Calculated properties

a mean-field microkinetic model on optB88-vdW//rev-vdW-DF2 (worse than guessing on published processes) run on thermal (non-plasma) ABC-type ALD of Ni on Ni(111) with A = Ni(CH2CHCH2)Cp, B = NH3, C = H2, doses: 10 Pa for 2 s then 100 Pa for 10 s then 100 Pa for 10 s, with 5 s purges (remark: this model missed its lab check; the model has no sink for the precursor's carbon, so any that stays limits growth) finished: ALD window start temperature (temperature scan 50 to 400 °C) = 275 °C